- CdSb2 (I4122): r2SCAN+rVV10 atomic volume 31.4 Å³ per atom
- NaInP2Se6 (P-31c): r2SCAN atomic volume 26.6 Å³ per atom
- wallisite TlPbCuAs2S5, treated as non-magnetic: r2SCANh atomic volume 24.2 Å³ per atom
- Ba4Mg (C2/m): r2SCAN+rVV10 atomic volume 57.7 Å³ per atom